[r²SCAN+rVV10] AlCsO4Pt in Pmmn: density = 6.58 g/cm³, energy above competing phases = -28 meV/atom, cohesive energy = 5.09 eV/atom
[r²SCAN+rVV10] Zr2AsF2 in P-3m1: density = 6.16 g/cm³, energy above competing phases = 327 meV/atom, cohesive energy = 5.69 eV/atom, states at Fermi level = 0.27 per eV per atom
[r²SCAN+D3] nitrogen pentachloride in R3m: density = 2.07 g/cm³
[DFT (r2SCAN)] NaAgSe in P63mc: density = 4.56 g/cm³, energy above competing phases = 82 meV/atom, cohesive energy = 2.82 eV/atom